Rh2Cu2Zn3(0001) (space group R-3m, no. 166), 12.0 Å film by r2SCAN -> calculated VBM–CBM gap 0.00 eV
NaO2Cl(110) (space group C2/c, no. 15), 12.9 Å film by HISS -> electron affinity (EA) 1.02 eV
FeRu2Sn3 (space group Imma, no. 74) by MS-B86bl -> density of states within about 0.4 eV of the Fermi energy 0.486 states/eV per atom, near-E_F spin polarization -18.98 %, largest local magnetic moment (spin contribution) 2.684 Bohr magnetons
ZnCd5SnO8 (space group Immm, no. 71) by AM05 -> cell volume per atom 13.3 Å³/atom
SbH4I (space group P4/nmm, no. 129) by RPA@r2SCAN -> ΔE_f 0.15 eV atom⁻¹
TaV2Mn3 (space group P4/mmm, no. 123) by HISS -> density of states within about 0.4 eV of the Fermi energy 0.176 states/eV per atom
Ta5BGe3 (space group P63/mcm, no. 193), neutral missing tantalum atom (v_Ta) (8-fold site), 36-atom cell, from the pure elements by r2SCAN+D3(BJ) -> E_f 0.90 eV
cubic Laves phase ZrMo2, neutral zirconium on the molybdenum site (Zr_Mo), 24-atom cell, Zr-rich by PBEsol (remark: doubtful) -> E_f 0.50 eV